Calculated properties

crystal; space group; theory; rate of change of the band gap with pressure [meV/GPa]; calculated band-gap deformation potential dE_g/d ln V [eV]; calculated direct band gap deformation potential ∂E_g,dir/∂ln V [eV]; inverse volume compressibility [GPa]
CaY2O4; Cmcm; r2SCAN; -14.2; 1.83; 1.74; 129
magnesium metaniobate; #136; r2SCAN; 16.4; -3.02; -3.86; 184
C4H5LiO2; #15; r2SCAN+rVV10; -166; 2.56; 1.52; 15.4
PtSeS; P3m1; r2SCAN+rVV10; -318; 7.84; 3.44; 24.6